With r2SCAN ΔSCF on r2SCAN+rVV10 geometries, we obtain for a surface Hf atom (bonded to 4 F and 4 O; 2.2 Å below the adsorbate-free surface's top heavy atom) beside intact adsorbed acetic acid on fluorinated monoclinic HfO2(-111), with 18.3 F per nm² (coverage 0.76 per nm²) (remark: its lab check passed, but had no case like this; the surface is metastable, as it has a lower form; a bond of the surface opens; less sure for a transition metal in a compound) a ΔBE(Hf 4f7/2) vs. the substrate peak of 0.92 eV, an initial-state contribution to the substrate-referenced hafnium 4f7/2 binding-energy shift of 0.58 eV and a core-hole screening contribution to the Hf 4f7/2 BE shift relative to the substrate signal of 0.34 eV.